At the EAM (force field) level, monoclinic Co$_2$Fe$_2$Ni (C2/m) (5 GPa) shows an atomic volume of 11 A^3/atom.